Calculations on a zero-bias MIM junction of FE Hf0.5Zr0.5O2(111) (Pca2_1) with Ru(0001) on both sides (6 cation planes thick, ordered alloy, hcp Ru strained to fit the film, abrupt single-domain model, polarization counted from cubic fluorite, with Ge in place of all the outermost cations at its top interface, polarized toward the top interface, at the interface that the polarization points away from) with r2SCAN+rVV10 (remark: not checked against measurements; the film became distorted at an interface) yield a number of contacts per unit area between film O and electrode Ru atoms of 11.0 per nm², a shortest contact distance between film O and electrode Ru atoms of 1.98 angstrom, a ⟨d⟩ of O(film)–Ru(electrode) contacts of 2.18 angstrom, a number of contacts per unit area between film Zr and electrode Ru atoms of 17.7 per nm², a shortest contact distance between film Zr and electrode Ru atoms of 2.97 angstrom and a ⟨d⟩ of Zr(film)–Ru(electrode) contacts of 3.45 angstrom. With r2SCAN+rVV10, we obtain for a shorted FeCAP made of (001)-oriented Pca21 Hf0.5Zr0.5O2 and (100)-oriented, oxygen-terminated RuO2 electrodes (6 cation planes thick, ordered alloy, rutile RuO2 strained to fit the film, abrupt single-domain model, polarization counted from cubic fluorite, polarity named as it started, at the interface that the polarization points away from) (remark: not checked against measurements; the film distorted out of its phase; the film reconstructed here) a number of contacts per unit area between film O and electrode Ru atoms of 7.6 per nm², a shortest contact distance between film O and electrode Ru atoms of 1.83 angstrom, a ⟨d⟩ of O(film)–Ru(electrode) contacts of 1.95 angstrom, a number of contacts per unit area between film Hf and electrode O atoms of 6.3 per nm², a shortest contact distance between film Hf and electrode O atoms of 2.07 angstrom and a ⟨d⟩ of Hf(film)–O(electrode) contacts of 2.30 angstrom.